| formula | system | functional | remark | harmonic ν(O-H) [cm-1] | O–H bond length [Å] | Bader net charge on hydrogen [e] |
|---|---|---|---|---|---|---|
| hydrogen interstitial (H_i) in amorphous InGaZnO₄ | Q = +1, μ3-hydroxo, r(M–O) = 2.08, 2.13, 2.18 Å for M = Zn, Ga, In, shortest r(H···O′) = 2.32 Å | r²SCAN | a learned potential made the glass; this method's wavenumbers just missed their lab check | 3626 | 0.974 | 0.61 |
| a-In-Ga-O (In:Ga = 1:1) containing an H_i defect | charge +1, hydroxyl O bonded to Ga at 2.10 Å and In at 2.19 and 2.28 Å, next O at 2.02 Å from H | r²SCAN | a learned potential made the glass; this method's wavenumbers just missed their lab check | 3566 | 0.975 | 0.60 |
| hydrogen interstitial (H_i) in a-In-Ga-Zn-O with In:Ga:Zn = 1:3:6 | +1 charge state, Ga–OH–Zn hydroxyl, d(Ga–O) = 1.85 Å, d(Zn–O) = 2.09 Å, d(H···O) = 1.54 Å to the next O | r²SCAN | a learned potential made the glass; this method's wavenumbers just missed their lab check | 2712 | 1.016 | 0.64 |
| a-In-Ga-O (In:Ga = 2:1) containing an H_i defect | charge -1, hydroxyl O bonded to Ga at 2.15 Å and In at 2.33 and 2.46 Å, next O at 2.09 Å from H | r²SCAN | a learned potential made the glass; this method's wavenumbers just missed their lab check | 3716 | 0.966 | 0.57 |
| hydrogen interstitial (H_i) in a-In-Ga-Zn-O with In:Ga:Zn = 4:2:3 | -1 charge state, OH with O bonded to Zn×3 (1.93/2.02/2.38 Å), d(H···O) = 1.99 Å to the next O | r²SCAN | a learned potential made the glass; this method's wavenumbers just missed their lab check | 3585 | 0.971 | 0.58 |
| hydrogen interstitial (H_i) in amorphous Ga₂O₃ | q = -1, H attached to an O that binds Ga at 1.95 Å and 2.02 Å, with the second-nearest O 2.45 Å from H | r²SCAN | a learned potential made the glass; this method's wavenumbers just missed their lab check | 3790 | 0.964 | 0.60 |
| a-In-Zn-O (In:Zn = 1:5) containing an H_i defect | +1 charge, hydroxyl H on an O linked to Zn at 1.99, 2.00 Å and In at 2.19 Å, next O at 1.54 Å from H | r²SCAN | a learned potential made the glass; this method's wavenumbers just missed their lab check | 2765 | 1.011 | 0.63 |
| hydrogen interstitial (H_i) in a-In-Ga-Zn-O with In:Ga:Zn = 1:4:1 | charge +1, hydroxyl O bonded to Ga at 2.03 Å and In at 2.22 and 2.23 Å, next O at 2.13 Å from H | r²SCAN | a learned potential made the glass; this method's wavenumbers just missed their lab check | 3761 | 0.963 | 0.58 |
| a-In-Zn-O (In:Zn = 2:1) containing an H_i defect | q = -1, H attached to an O that binds In at 2.16 Å and 2.30 Å, with the second-nearest O 1.92 Å from H | r²SCAN | a learned potential made the glass; this method's wavenumbers just missed their lab check | 3336 | 0.984 | 0.59 |
| a-In-Ga-O (In:Ga = 1:5) containing an H_i defect | q = -1, H attached to an O that binds Ga at 1.94 Å and 2.16 Å, with the second-nearest O 1.73 Å from H | r²SCAN | a learned potential made the glass; this method's wavenumbers just missed their lab check | 3429 | 0.978 | 0.61 |
| hydrogen interstitial (H_i) in a-In-Ga-Zn-O with In:Ga:Zn = 1:3:2 | charge +1, hydroxyl O bonded to Zn at 2.08 Å and In at 2.27 and 2.32 Å, next O at 2.12 Å from H | r²SCAN | a learned potential made the glass; this method's wavenumbers just missed their lab check | 3654 | 0.971 | 0.57 |
| hydrogen interstitial (H_i) in a-In-Ga-Zn-O with In:Ga:Zn = 3:1:1 | +1 charge state, OH with O bonded to In×3 (2.18/2.23/2.32 Å), d(H···O) = 1.75 Å to the next O | r²SCAN | a learned potential made the glass; this method's wavenumbers just missed their lab check | 3079 | 0.998 | 0.62 |
| hydrogen interstitial (H_i) in a-In-Ga-Zn-O with In:Ga:Zn = 2:1:1 | q = +1, H attached to an O that binds In at 2.16 Å and 2.22 Å, with the second-nearest O 2.06 Å from H | r²SCAN | a learned potential made the glass; this method's wavenumbers just missed their lab check | 3482 | 0.980 | 0.60 |
| a-In-Zn-O (In:Zn = 1:1) containing an H_i defect | +1 charge state, OH with O bonded to In×3 (2.15/2.24/2.36 Å), d(H···O) = 1.36 Å to the next O | r²SCAN | a learned potential made the glass; this method's wavenumbers just missed their lab check | 1907 | 1.065 | 0.63 |
| hydrogen interstitial (H_i) in a-In-Ga-Zn-O with In:Ga:Zn = 10:1:1 | charge -1, hydroxyl O bonded to Zn at 2.06 Å and In at 2.24 and 2.30 Å, next O at 2.59 Å from H | r²SCAN | a learned potential made the glass; this method's wavenumbers just missed their lab check | 3664 | 0.972 | 0.59 |
| interstitial H in amorphous In-Zn oxide (In:Zn = 1:2) | charge +1, as a hydroxyl whose O is bonded to Zn at 2.05 Å, Zn at 2.10 Å, In at 2.30 Å, with the next O 2.44 Å from H | r²SCAN | a learned potential made the glass; this method's wavenumbers just missed their lab check | 3677 | 0.969 | 0.55 |
| a-In-Ga-O (In:Ga = 3:1) containing an H_i defect | charge -1, hydroxyl O bonded to Ga at 2.03 Å and In at 2.29 and 2.32 Å, next O at 2.4 Å from H | r²SCAN | a learned potential made the glass; this method's wavenumbers just missed their lab check | 3724 | 0.966 | 0.57 |
| hydrogen interstitial (H_i) in a-In-Ga-Zn-O with In:Ga:Zn = 3:1:2 | +1 charge state, Zn–OH–In hydroxyl, d(Zn–O) = 2.07 Å, d(In–O) = 2.12 Å, d(H···O) = 1.83 Å to the next O | r²SCAN | a learned potential made the glass; this method's wavenumbers just missed their lab check | 3417 | 0.981 | 0.60 |
| a-In-Zn-O (In:Zn = 5:1) containing an H_i defect | +1 charge state, OH with O bonded to In×3 (2.20/2.23/2.29 Å), d(H···O) = 1.74 Å to the next O | r²SCAN | a learned potential made the glass; this method's wavenumbers just missed their lab check | 3132 | 0.995 | 0.61 |
| hydrogen interstitial (H_i) in a-In-Ga-Zn-O with In:Ga:Zn = 5:1:6 | charge +1, hydroxyl O bonded to Zn at 2.05 Å and In at 2.10 and 2.54 Å, next O at 2.18 Å from H | r²SCAN | a learned potential made the glass; this method's wavenumbers just missed their lab check | 3641 | 0.971 | 0.57 |
| hydrogen interstitial (H_i) in a-In-Ga-Zn-O with In:Ga:Zn = 3:2:1 | charge -1, as a hydroxyl whose O is bonded to Zn at 2.10 Å, In at 2.30 Å, In at 2.47 Å, In at 2.58 Å, with the next O 1.85 Å from H | r²SCAN | a learned potential made the glass; this method's wavenumbers just missed their lab check | 3492 | 0.975 | 0.57 |
| a-Ga-Zn-O (Ga:Zn = 1:1) containing an H_i defect | -1 charge state, Ga–OH–Zn hydroxyl, d(Ga–O) = 1.93 Å, d(Zn–O) = 2.05 Å, d(H···O) = 1.76 Å to the next O | r²SCAN | a learned potential made the glass; this method's wavenumbers just missed their lab check | 3263 | 0.988 | 0.61 |
| a-Ga-Zn-O (Ga:Zn = 1:5) containing an H_i defect | -1 charge state, OH with O bonded to Zn×3 (2.01/2.04/2.24 Å), d(H···O) = 1.73 Å to the next O | r²SCAN | a learned potential made the glass; this method's wavenumbers just missed their lab check | 3256 | 0.987 | 0.59 |
| hydrogen interstitial (H_i) in a-In-Ga-Zn-O with In:Ga:Zn = 4:1:1 | +1 charge state, OH with O bonded to In×3 (2.12/2.12/2.38 Å), d(H···O) = 1.87 Å to the next O | r²SCAN | a learned potential made the glass; this method's wavenumbers just missed their lab check | 3490 | 0.978 | 0.58 |